Computed values

* TiNbCAs (P-3m1, #164), B incorporated on the C sublattice (B_{C}) (next to 6 Nb), 1 in every 8 substituted: r2SCAN+SOC substitution energy E_sub 0.07 eV